Computed values

Task: estimate the PET-MAD-S 1.6 (machine-learned potential) result for NaCl-type CaSe (+1.2% [111] uniaxial strain).
Answer: energy relative to the unstrained structure 0.848 meV per atom and applied uniaxial stress (σ > 0 for tension) 0.878 GPa

Q: What does PBE+D3 give for ZnSiN2 (space group P3m1) (+3.6% biaxial strain in the (0001) plane, other dimensions held)?
A: The energy relative to the unstrained structure is 33.22 meV per atom and the mean in-plane stress σ∥ (positive = tensile) is 13.03 GPa.

Task: estimate the DFT (PBEsol) result for TiSnS4 (titanium tin sulfide) (space group #82) (-3% [001] uniaxial strain).
Answer: energy relative to the unstrained structure 1.361 meV per atom and applied uniaxial stress (σ > 0 for tension) -0.535 GPa

Q: What does Stillinger-Weber (force field) give for a 2D sheet of W2MoS4Se2 (+4% in-plane biaxial strain)?
A: The energy relative to the unstrained structure is 38.46 meV per atom and the avg. in-plane σ2D (tension > 0) is 4.795 N/m.

Q: What does rigid-ion Morse (force field) give for ZrTiO4 (space group I-4m2) (+3% biaxial strain in the (001) plane)?
A: The energy relative to the unstrained structure is 27.69 meV per atom and the mean in-plane stress σ∥ (positive = tensile) is 10.99 GPa.

Q: What does MACE-MPA-0 (machine-learned potential) give for Nb3RuN4 (niobium ruthenium nitride) (space group #156) (+1.5% biaxial strain parallel to (0001)) (remark: doubtful: it relaxed to a cell whose proportions differ from the given one's by over 8%)?
A: The energy relative to the unstrained structure is 3.292 meV per atom and the mean in-plane stress σ∥ (positive = tensile) is 2.834 GPa.

Q: What does PET-OMat-S (machine-learned potential) give for the Fe-Co-Pt-Ni compound FeCoPtNi (space group #47) (applied [001]–[010] shear of +5.4%)?
A: The energy relative to the unstrained structure is 14.57 meV per atom and the shear component of the stress tensor is 7.011 GPa.

Task: estimate the MACE-MPA-0 (machine-learned potential) result for GeS (space group #160) (-3% biaxial strain parallel to (0001)) (remark: doubtful: it relaxed to a cell whose proportions differ from the given one's by over 8%).
Answer: energy relative to the unstrained structure 6.751 meV per atom and mean in-plane stress σ∥ (positive = tensile) -1.614 GPa

Task: estimate the hybrid DFT (HSE06) result for GeScSb3S7 (space group #156) (-3% [0001] uniaxial strain) (remark: doubtful: it includes the strain energy of another functional's geometry).
Answer: energy relative to the unstrained structure 6.590 meV per atom

Q: What does PBE+D3(BJ) give for InGa3Se2S2 (space group #156) (uniaxial ε_[1-100] = +3%, ε⊥ = 0)?
A: The energy relative to the unstrained structure is 5.824 meV per atom and the applied uniaxial stress (σ > 0 for tension) is 2.506 GPa.

Q: What does DFT (PBE) give for YInN2 (yttrium indium nitride) (space group #123) (-1% [110] uniaxial strain)?
A: The energy relative to the unstrained structure is 1.093 meV per atom and the applied uniaxial stress (σ > 0 for tension) is -2.350 GPa.

Q: What does SevenNet-l3i5 (machine-learned potential) give for Sr2SbVO6 (space group #6) (-1% [100] uniaxial strain)?
A: The energy relative to the unstrained structure is 0.489 meV per atom and the applied uniaxial stress (σ > 0 for tension) is -0.955 GPa.